According to HISS, a (010) film of La2OS2 (about 8 Å thick (on the ordered crystal's own axes)) has an electron affinity of 2.3 eV.